| compound | symmetry | system | method | machine learning force field (MLFF) energy of nondissociative H2O adsorption at MLFF-relaxed geometries [eV] |
|---|---|---|---|---|
| TaAg6Al2 | I4/mmm, No. 139 | (001) surface plane | PET-MAD | -0.28 |
| rocksalt HfC | Fm-3m, No. 225 | (100) surface plane | PET-MAD | -0.66 |
| Ni8Pt8B | I4/mmm, No. 139 | (111) surface plane | PET-MAD | -0.68 |
| Ti7SnO16 | P21/m | (021) surface | PET-MAD | -0.94 |
| Sn4Os3O14 | Cmmm, No. 65 | (100) surface plane | PET-MAD | -1.04 |
| In5Bi3O | I4/mcm | (001) surface | PET-MAD | -0.29 |